With r2SCAN, we obtain for an ordered alloy with Mg substituting for 1 of 16 Ru atoms in ruthenium (space group P6_3/mmc) (neutral Ru15Mg supercell, space group P-6m2) an average lattice parameter a referred to the host unit cell of 2.711 Å and an average lattice parameter c referred to the host unit cell of 4.286 Å.
Calculations on an ordered alloy with Ga substituting for 1 of 16 Ge atoms in germanium (space group Fd-3m) (neutral Ge15Ga supercell, space group R3m) with r2SCAN yield an average lattice parameter a referred to the host unit cell of 5.682 Å.